First-principles data

monoclinic Ca₂La₂Ir (No. 10), Rh_Ir defect, sublattice concentration 1/6; optB88-vdW; density of states within about 0.4 eV of the Fermi level 0.929 states/eV per atom
tetragonal Ta₅Rh (No. 123); PBEsol+DMFT; largest lasting moment of a d shell in the paramagnet 0.042 μB; largest instantaneous moment of a d shell 1.257 μB; mass enhancement of the quasiparticles 1.013
tetragonal Fe₅CoNi₄ (No. 123); HSE06; density of states within about 0.2 eV of the Fermi level 0.483 states/eV per atom; spin polarisation near the Fermi level -61.26 %; largest spin moment on one atom 3.213 μB
monoclinic CsKO(001) slab (No. 12), thickness t = 20.3 Å; GAM; electron affinity 1.64 eV